DFT results

[rMS-RPBEl] TaWMoP3 (space group R3, #146), W-site vanadium, 1 out of 4: DOS near EF (about ±0.4 eV) = 0.456 states/eV per atom
[optB88-vdW] Ta2W3Mo2 (space group C2/m): DOS near EF (about ±0.4 eV) = 0.556 states/eV per atom